Calculated properties

Ag$_2$CaCl$_4$ (space group #12), in the Ag$_2$CaBr$_4$ lattice
functional: DFT-r2SCAN
elastic Debye temperature θ$_D$: 144.4 K

Y$_2$Ga$_3$ (space group #63)
functional: DFT-PBEsol
elastic Debye temperature θ$_D$: 353.5 K

Hf$_3$Co$_4$Al (space group #166), in the Hf$_3$Ru$_4$Al lattice
functional: DFT-PBEsol
elastic Debye temperature θ$_D$: 329.9 K

LiIn3P2Te2 (space group P-4m2)
functional: DFT-PBEsol
elastic Debye temperature θ$_D$: 196.7 K

NaAu$_3$ZrSe$_2$S$_2$ (space group #35)
functional: DFT-PBEsol
elastic Debye temperature θ$_D$: 171.2 K

NbPt$_2$Co (space group #123)
functional: DFT-HSE06
elastic Debye temperature θ$_D$: 400.6 K

NbMnCoPt (space group Pmmm)
functional: DFT (LDA)
elastic Debye temperature θ$_D$: 478.9 K

BaCdZn2 (space group R3m)
functional: DFT-PBEsol
elastic Debye temperature θ$_D$: 187.9 K

Lu2TeS (space group R-3m)
functional: DFT-PBEsol
elastic Debye temperature θ$_D$: 237.0 K

ordered RbPbP$_{0.5}$As$_{0.5}$ (space group #156)
functional: DFT-r2SCAN
elastic Debye temperature θ$_D$: 164.1 K

Y$_2$TaP$_3$O (space group #71)
functional: DFT-HSE06
elastic Debye temperature θ$_D$: 394.1 K

VWB$_4$ (space group #51)
functional: DFT-r2SCAN
elastic Debye temperature θ$_D$: 739.5 K

lithium cyanide (LiCN) (space group #9), under 0.5 GPa
functional: DFT-PBEsol
elastic Debye temperature θ$_D$: 295.5 K

Ba$_2$CoLiN (space group #123), in the Ba$_2$CoAgN lattice
functional: BEEF-vdW
elastic Debye temperature θ$_D$: 256.9 K

NbVB$_6$ (space group #8)
functional: DFT-PBEsol
elastic Debye temperature θ$_D$: 1088 K

V$_5$Pb (space group #65)
functional: DFT-HSE06
elastic Debye temperature θ$_D$: 406.4 K

YInCO (space group #166)
functional: DFT-PBEsol
elastic Debye temperature θ$_D$: 458.4 K

ordered Ba$_{0.25}$Ca$_{0.75}$MgBiH (space group #107)
functional: DFT-r2SCAN
elastic Debye temperature θ$_D$: 240.6 K

Hf2MoCd (space group P4/mmm), on the lattice of Hf2MoIn
functional: DFT-PBEsol
elastic Debye temperature θ$_D$: 247.1 K

MnP-type PdSi (space group Pnma)
functional: DFT-HSE06
elastic Debye temperature θ$_D$: 383.3 K

SnSi$_5$ (space group #21)
functional: MACE-MPA-0 (machine-learned potential)
elastic Debye temperature θ$_D$: 406.0 K

HfPd (space group #129)
functional: DFT-r2SCAN
elastic Debye temperature θ$_D$: 265.7 K

LaAuGa (space group #194)
functional: DFT-PBEsol
elastic Debye temperature θ$_D$: 227.9 K

ordered Sr$_{0.5}$Ca$_{0.5}$InAlTe$_4$ (space group #89)
functional: DFT-PBEsol
elastic Debye temperature θ$_D$: 178.8 K